Computed values

HSE06+D3 gives HgGaCl4 (P-1, #2) (+1.2% uniaxial strain along [100]) a longest Hg bond length in the first coordination shell of 2.573 Å and a mean transverse normal strain of -0.278 %.
HSE06 predicts that Hg2Cd4S3Se3 (P3m1) (on the lattice of Hg2Zn4S3Se3) has a computed Eg^dir of 1.238 eV and a mh* (harmonic average over directions) of 0.281 m0.